First-principles data

| Compound | Space group | System | Functional | Electron affinity [eV] |
|---|---|---|---|---|
| W2MnSe2S4 | Pc | (100) face, S termination above W, S and S, from the bulk band edges | HSE06 | 4.56 |